Q: What does r2SCAN+rVV10 with HSE06 band edges give for an antimonene/ZrSe2 heterobilayer (remark: unreliable, as it has next to no gap)?
A: The conduction band offset Ec(antimonene) − Ec(ZrSe2) is 1.23 eV.

Task: estimate the r2SCAN, harmonic result for hexagonal titanium monotelluride (P6_3/mmc, #194).
Answer: r2SCAN wavenumber of the lowest Γ-point optical phonon (negative when imaginary) 118 1/cm, frequency of the top phonon branch at Γ at the r2SCAN level, ignoring LO-TO splitting 247 1/cm, lowest phonon frequency at cell-doubling wave vectors from r2SCAN (negative values denote imaginary modes) -48 1/cm, r2SCAN imaginary soft-mode frequency (most negative value, 0 if none) -48 1/cm and r²SCAN maximum phonon frequency ω_max 249 1/cm

Task: estimate the r2SCAN meta-GGA result for Bi3Co on amorphous ZrO2 (remark: a learned potential made the glass).
Answer: work function of the separated electrode 4.05 eV and unrelaxed Wad 0.161 J m⁻²

Task: estimate the r2SCAN with HSE06 band edges result for Ga2AsP (001) with an ErSi overlayer (remark: this method failed a lab check: a barrier's change between two contacts on one III–V crystal; this method failed a lab check: a barrier's change between two nitrides or other such compounds on Si or Ge; 4f levels left out).
Answer: n-type Schottky barrier 0.652 eV and p-type Schottky barrier 1.16 eV

Q: What does r2SCAN+rVV10 give for AuSn (0001) covered by Cu3Al (100)?
A: The shortest interfacial contact distance is 2.53 angstrom.

Q: What does r2SCAN+rVV10 give for CaTiO3 (001) covered by Na2O (110)?
A: The work of separation W_sep is 1.47 J m⁻², the shortest interfacial contact distance is 1.95 angstrom and the interfacial dipole energy is -2.78 eV.

Task: estimate the r2SCAN meta-GGA result for a (11-20)-oriented rhombohedral ordered ZnSe0.75S0.25 surface (R3m, #160).
Answer: specific surface energy 0.4 J m⁻²

Q: What does r2SCAN+rVV10 give for P3121 Se(10-10) on Fd-3m Si(111)?
A: The shortest interfacial contact distance is 2.27 angstrom.

Task: estimate the r2SCAN+rVV10 result for CaHCl (001) covered by AlInN2 (010) [wurtzite (10-10)], lattice match 2.
Answer: work of separation W_sep 0.331 J m⁻², shortest interfacial contact distance 2.98 angstrom and interfacial dipole energy 0.326 eV

Task: estimate the r2SCAN+rVV10 result for NiSi (001) covered by CoPt (001).
Answer: work of separation W_sep 4.19 J m⁻², shortest interfacial contact distance 2.20 angstrom and work function difference (CoPt minus NiSi) -0.192 eV

Task: estimate the r2SCAN+rVV10 result for PbTe (100) covered by Ca3SnO (100), lattice match 2.
Answer: work of separation W_sep 0.854 J m⁻², shortest interfacial contact distance 2.62 angstrom and interfacial dipole energy -1.29 eV

Q: What does r2SCAN+rVV10 give for RbCl (100) covered by Ag2SiO3 (001)?
A: The work of separation W_sep is 0.589 J m⁻², the shortest interfacial contact distance is 2.52 angstrom and the interfacial dipole energy is 0.919 eV.